First-principles data

[DFT-r2SCAN] amorphous InGaZnO4 (cooled at 270 K/ps), In atom (bonded to 6 O at 2.12 to 2.32 Å), defect-free, quenched sample 2 (remark: such values missed their lab check, which had only other elements; a learned potential made the glass): ¹¹⁵In quadrupolar coupling constant C_Q = -144 MHz, EFG tensor asymmetry = 0.86